First-principles data

When Ni(tmeda)Cl2/SiH3N(CH3)2 thermal ALD of NiSi2 on Si-terminated NiSi2(111) (doses: 10 Pa for 2 s then 100 Pa for 10 s, with 5 s purges, tmeda: tetramethylethylenediamine) is calculated with a mean-field microkinetic model on optB88-vdW//rev-vdW-DF2 (worse than guessing on published processes) (remark: this model missed its lab check; growth from the precursor alone may be false; the model has no sink for the precursor's carbon, so any that stays limits growth; some by-products' volatility is assumed; saturation is unsure, as dense layers rebuild the surface; self-limited growth, off the film's composition), the net per-cycle Ni growth at 100 °C is 0.20 atoms/nm² and the net per-cycle Si growth at 100 °C is 0.20 atoms/nm².
We ran a mean-field microkinetic model on r2SCAN+rVV10//rev-vdW-DF2 (worse than guessing on published processes) on thermal ALD of Ni2Si on Ni-terminated δ-Ni2Si(100) (axes b < a < c) from Ni(iPr-dad)2, then SiH4 (doses: 10 Pa for 2 s then 100 Pa for 10 s, with 5 s purges, iPr-dad: 1,4-diisopropyl-1,4-diazabutadiene) (remark: this model missed its lab check; growth from the precursor alone may be false; the model has no sink for the precursor's carbon, so any that stays limits growth; saturation is unsure, as dense layers rebuild the surface; no growth of Ni2Si, with solid C favoured; that may be false, as this functional puts deposition too far uphill) and found that its net per-cycle Ni growth at 200 °C is 0.0057 atoms/nm² and its net per-cycle Si growth at 200 °C is 0.011 atoms/nm².
We ran a mean-field microkinetic model on r2SCAN+rVV10//rev-vdW-DF2 (worse than guessing on published processes) on the thermal ALD cycle Ni(PF3)4 → purge → SiH3N(CH3)2 → purge for NiSi on the Ni/Si-terminated (111) surface of NiSi (doses: 10 Pa for 2 s then 100 Pa for 10 s, with 5 s purges) (remark: this model missed its lab check; saturation is unsure, as dense layers rebuild the surface; no growth of NiSi, with solid Si3N4 favoured; that may be false, as this functional puts deposition too far uphill; not yet steady) and found that its net per-cycle Ni growth at 100 °C is 0.00 atoms/nm² and its net per-cycle Si growth at 100 °C is 0.00 atoms/nm².